Simulation summary

## tetragonal (P42/nmc) ZrO2 with Ce on 6.25% of the cation sites, clamped to the polar phase's (001) plane at -3% biaxial strain, in its own lowest orientation, one quasi-random Zr30Ce2O64 cell
r²SCAN+rVV10 results
remark: not checked against measurements
shortest axis of the pseudocubic unit cell: 4.935 angstrom
median of the three pseudocubic lattice parameters: 5.130 angstrom
longest pseudocubic lattice constant: 5.262 angstrom

## ionizing electron–Mo(CO)4(OH2) collision in the gas phase that yields the Mo(CO)3(OH2) cation, a neutral CO fragment and 2 free electrons
r²SCAN-D4//ωB97X-D3(BJ) results
remark: not checked against measurements
thermochemical onset at 0 K: 9.20 eV

## a-Si3N4 with 4.3 NH2/nm² and 4.3 NH/nm², reaction N-H* + Ru(PhEt)(Et-chd) → N-Ru(Et-chd)(PhEt·H)* (Ru(PhEt)(Et-chd) = (1-ethyl-1,4-cyclohexadiene)(ethylbenzene)ruthenium) at a full inhibitor layer of acetylacetone (enol) (bound by Hacac + NH2* → C5H7O2* + NH3; 3.4 per nm²), less one molecule per cell,, 1.16 nm² periodic slab, gas held at 10 Pa
transition-state theory on HSE06-D3(BJ)//r²SCAN+rVV10 results
remark: not checked against measurements; a higher saddle may lie on the way; its edge-sharing tetrahedra may be unusually reactive; one patch of a glass that a learned potential made; the slab has a lower form; with estimated vibrations
decadic logarithm of the rate coefficient in s⁻¹ for reaction out of the adsorbed state at 250 °C: -16.4

## amorphous GaZnO_x (Ga/Zn = 1/1), Zn atom (bonded to 4 O; 2.47 Å from the defect) at interstitial H (charge +1; as a hydroxyl; nearest metals Zn at 2.4 Å, Zn at 2.4 Å, Zn at 2.5 Å, Ga at 2.6 Å and Ga at 2.7 Å)
DFT (r2SCAN) results
remark: not checked against measurements; a learned potential made the glass; includes a lasting rearrangement of the glass; without the cell's charged background, about 0.2 eV higher per unit of positive charge; with the core hole its sign may differ
initial-state Zn 1s binding energy relative to the average for zinc in the defect-free film: -0.40 eV
Zn 1s binding energy shift without final-state effects, relative to the same atom in the absence of the defect: 0.14 eV

## 2H-MoS2 (P63/mmc), Mo-site Pd, Δμ_i = 0 for all elements, relative to the elemental phases
rev-vdW-DF2 with HSE06 band edges results
remark: a lower state may be missing; not checked against measurements
ΔH_f (E_F = E_VBM + E_g/2): 4.92 eV
energetically most favorable charge state, Fermi level halfway between VBM and CBM: -1 e

## monoclinic HfO2 (P21/c), Ti on Hf's site next to interstitial H, charge 0, spin 1/2, about C1 symmetry, nucleus: Ti with 7 O at 2.08 to 2.20 Å and 1 H at 2.20 Å, part of the defect and with the most spin
hybrid DFT (HSE06) results
remark: not checked against measurements
C_Q(⁴⁷Ti): 52.2 MHz
η_EFG: 0.23

## clean (001) face of TiO2 in the anatase structure, surface O atom (bonded to 3 Ti; 2.5 Å below the surface's top heavy atom; one of 9 alike)
r²SCAN+rVV10 results
remark: the real surface's full reconstruction is left out
smallest bonded O–Ti distance: 1.92 angstrom
longest O-Ti bond distance: 1.93 angstrom

## interstitial hydrogen in amorphous In2O3, sample of 28 electron-trapping sites, Fermi energy at the conduction band edge
HISS results
remark: a learned potential made the glass
fraction of sites with thermodynamically stable charge state +1: 100 %

## an O vacancy with added N near the interface of amorphous Al2O3 on amorphous InGaZn4O7, 0.2 Å into the amorphous Al2O3 from interface 1
TASK results
remark: one site in one model; the glass itself may hold the carrier; the same calculation in HSE06 missed its lab check
ε(+1/-1) − E_VBM, a-InGaZn4O7: 0.32 eV

## an isolated pair of neutral K and Zn atoms, lowest electronic state found, relative to the separate atoms
scalar-relativistic ωB97M-V results
remark: not checked against measurements
potential energy of interaction with the atoms 1.1 Å apart: 58.09 eV
potential energy of interaction with the atoms 1.2 Å apart: 39.47 eV
potential energy of interaction with the atoms 1.3 Å apart: 27.18 eV
potential energy of interaction with the atoms 1.4 Å apart: 19.09 eV
potential energy of interaction with the atoms 1.5 Å apart: 13.73 eV
potential energy of interaction with the atoms 1.6 Å apart: 10.13 eV

## Cu (Fm-3m), step running along the [010] direction on the (100) facet, unreconstructed, monatomic step, from vicinal (301), terrace width 5.3 Å
DFT-PBEsol results
remark: such dipoles came out smaller than the few measured ones
step dipole moment per repeat unit (positive when it reduces the work function): 0.080 D

## WSi2 (I4/mmm), randomly distributed P_Si substitutional defects, c = 12.2/100 per lattice site, or 18% relative to Si sites only
DFT-PBEsol results
mass density: 10.0 g/cm^3
relative volume difference from the pristine crystal with the same number of sites (uncertain by 0.5 percentage points or more): -0.2 %